Simulation summary

Formula & Space group & Case & Method & Result \\
\hline
GdB3C3 & R3m & - & PET-OMat-S (machine-learned potential) & elastic constant C44 54.16 GPa \\
cadmium manganese telluride (CdMnTe$_2$) & P4/mmm, tetragonal & lattice parameters set to CdZnTe$_2$ values & DFT (PBEsol) & mean distance to the nearest neighbour 2.917 Å; mean distance from the Mn site to its 6 nearest neighbours 2.917 Å \\
In$_3$P$_2$Sb & P3m1, trigonal & - & AM05 & formation energy -0.13 eV per atom \\
Bi$_3$SbTe$_6$ & Pm, monoclinic & biaxially strained by +4.5% in the (001) plane & PBE+D3(BJ) & energy relative to the unstrained cell 24.07 meV/atom; mean in-plane stress, positive in tension 2.467 GPa \\